| Compound | Space group | Theory | Remark | Result |
|---|---|---|---|---|
| Li2GaBS4 | I-4, No. 82 | r2SCAN+rVV10 | - | theoretical density 2.68 g cm⁻³; signed distance to the hull of all other phases (positive above) 14 meV/atom; cohesive energy (E_coh) 4.16 eV atom⁻¹ |
| Mg2InTaO6 | R3 | r2SCAN+rVV10 | - | average volume per atom 11 Å³/atom |
| ZnNb2SbTe3 | Pm, No. 6 | r2SCAN+rVV10 | - | formation energy from the elements -0.4 eV atom⁻¹ |
| Mg2Zn3SeS4 | I-4m2 | r2SCAN+rVV10 | - | average volume per atom 21 Å³/atom |
| Zr8C4O3 | C2/m, No. 12 | r2SCAN meta-GGA | - | bulk elastic modulus 201 GPa |
| CsCl-type SrCd (211) surface | - | r2SCAN meta-GGA | - | work function φ 2.7 eV |
| CsCl-type MnHg | Pm-3m, No. 221 | r2SCAN+DMFT at 600 K with a fixed double counting, paramagnetic, with an assumed rate for phonons | - | ρ(T = 600 K) calculated within DMFT 141 μΩ·cm; paramagnetic-state thermoelectric power at 600 K from dynamical mean-field theory 45 μV K⁻¹ |
| Li4Ca3Ge2N6 | C2/m, No. 12 | MPB, on r2SCAN with the gap of HSE06 | - | shortest wavelength with anomalous dispersion in a waveguide 666 nm |
| MoGeSi | P4/nmm, No. 129 | r2SCAN meta-GGA | - | plasma frequency anisotropy ωp,mid/ωp,max along the principal axes 0.80; fraction of incident solar radiation absorbed by a flat surface 55 %; visible light transmittance of a film 200 nm thick 0.00 %; plasmonic quality factor −ε1/ε2 at 555 nm 0.00; reflectivity at 555 nm 48 %; 555 nm reflectivity contrast between light polarizations 10 points |
| In2Ti2O7 (010) surface | C2/m, No. 12 | r2SCAN meta-GGA | - | surface energy 1.2 J/m2 |
| Cd6FeO8 | I4/mmm, No. 139 | r2SCAN meta-GGA | the magnetic order is undecided | net magnetic moment μ 0.0 μB/atom |
| ScFe4Si2 (121) surface | Pnnm, No. 58 | r2SCAN meta-GGA | - | surface energy 2.2 J/m2 |